First-principles data

## intermetallic LaScPt₂Zn (I4̄m2, #119)
r2SCAN+SOC results
formation energy: -1.06 eV per atom

## L21 VNi₂Al
BLYP results
remark: doubtful: it includes the strain energy of another functional's geometry
formation energy: -0.38 eV per atom

## ordered InAsS₀.₅Te₂.₅ (R3m, #160)
r2SCAN+rVV10 results
formation energy: -0.23 eV per atom

## Zn3BeN2O (P4/mmm)
DFT-HSE06 results
remark: doubtful: it includes the strain energy of another functional's geometry
formation energy: -0.41 eV per atom

## Zr2TaNb5Se12 (P1)
SCAN+rVV10 results
remark: doubtful: it includes the strain energy of another functional's geometry
formation energy: -0.96 eV per atom

## lead mercury zinc sulfide PbHg₂ZnS₄ (I4̄2m, #121)
WC results
remark: doubtful: it includes the strain energy of another functional's geometry
formation energy: -0.36 eV per atom

## RbKN₂F (C2/m, #12)
DFT-HSE06 results
formation energy: -1.04 eV per atom

## lead silicide Pb₅Si₃ (Cm, #8)
r2SCAN+SOC results
formation energy: 0.37 eV per atom